Calculated properties

When Ca3Sn2O7 (space group Cmc21) is calculated with harmonic phonons in HSE06 (as a correction to r2SCAN's), the root-mean-square displacement of O along one axis at 298 K by HSE06 is 0.083 Å and the mean frequency of O's phonons by HSE06 is 411 cm⁻¹. When monoclinic KMnNdO₆W (space group #4) is calculated with harmonic phonons in HSE06 (as a correction to r2SCAN's, with PBEsol+U's Born charges), the root-mean-square displacement of O along one axis at 298 K by HSE06 is 0.087 Å and the mean frequency of O's phonons by HSE06 is 425 cm⁻¹. When Sc6WO12 (space group R-3) is calculated with harmonic phonons in HSE06 (as a correction to r2SCAN's), the root-mean-square displacement of O along one axis at 298 K by HSE06 is 0.078 Å and the mean frequency of O's phonons by HSE06 is 447 cm⁻¹. We ran harmonic phonons in HSE06 (as a correction to r2SCAN's) on BaLa2O4 (space group Pnma) and found that its root-mean-square displacement of O along one axis at 298 K by HSE06 is 0.105 Å and its mean frequency of O's phonons by HSE06 is 300 cm⁻¹.